DFT results

At the r2SCAN level, NaPb2IO6 in Fm-3m shows a cell volume per atom of 13.6 A^3/atom. According to r2SCAN, LiGdSiS$_4$ in #82 has a cell volume per atom of 20.6 A^3/atom. At the r2SCAN level, U$_2$Pu$_3$Nb$_2$O$_{12}$ in #12 shows a cell volume per atom of 14.5 A^3/atom. At the r2SCAN level, W3P in Pm-3n (no spin) shows a cell volume per atom of 14.7 A^3/atom.